Computed values

formula & space group & system & method & electron affinity [eV] \\
\hline
trigonal ordered Cd$_{0.5}$Hg$_{0.5}$Te & P3m1 & (11$\bar{2}$0) face, thickness t = 11.5 Å & DFT-r2SCAN & 4.1 \\
tetragonal Sr$_{4}$BiTe$_{2}$Br & I4/mmm & (100) face, thickness t = 16.4 Å & DFT-HSE06 & 2.3 \\
Ba2NiN2 & I4/mmm & (001) surface, 18.9 Å film & r²SCAN+rVV10 & 1.0 \\
orthorhombic Cs$_{2}$IrOCl$_{5}$ & Cmcm & (001) face, thickness t = 8.6 Å & DFT-HSE06 & 4.5 \\
CaMgF4 & - & (001) film, about 8 Å thick (on the ordered crystal's own axes) & HSEsol & 1.1 \\
orthorhombic YTeBr & Pmmn & nanosheet, 1L & mBEEF & 4.0 \\
monoclinic ScMoO$_{4}$F & C2/m & (001) face, thickness t = 14.8 Å & DFT (LDA) & 5.5 \\
rhombohedral GeP & R$\bar{3}$m & nanosheet, number of layers: 3 & DFT-r2SCAN & 4.7 \\
monoclinic Ga$_{2}$V$_{2}$O$_{7}$ & C2/m & (010) face, thickness t = 8.5 Å & DFT-r2SCAN & 4.9 \\
orthorhombic ordered Cs$_{0.5}$K$_{0.5}$C & Pnma & (010) face, thickness t = 5.9 Å & DFT-PBEsol & 0.7 \\
orthorhombic PbO$_{2}$ & Pnnm & (010) face, thickness t = 12.5 Å & DFT-r2SCAN & 7.5 \\
monoclinic LaSbP$_{2}$ & Cm & (010) face, thickness t = 15.9 Å & PBEsol+D3(BJ) & 4.3 \\